Simulation summary

We ran r2SCAN+rVV10 with HSE06 band edges on the BaZrN2(001)/SrAs(10-10) heterointerface and found that its valence offset (film less substrate) is -0.538 eV and its conduction offset (film less substrate) is 0.874 eV.
When the KF(100)/cubic GaN(110) heterointerface is calculated with r2SCAN+rVV10 with HSE06 band edges, the valence offset (film less substrate) is -3.78 eV and the conduction offset (film less substrate) is 1.62 eV.
We ran r2SCAN+rVV10 on a BaCO3(101)/Si(100) junction and found that its work of separation is 0.780 J/m², its shortest distance across is 1.82 Å and its interface dipole is -2.85 eV.
When a SnSe(010) [Cmcm]/Ba2PdF6(100) junction is calculated with r2SCAN+rVV10, the work of separation is 0.414 J/m², the shortest distance across is 2.40 Å and the interface dipole is -0.0764 eV.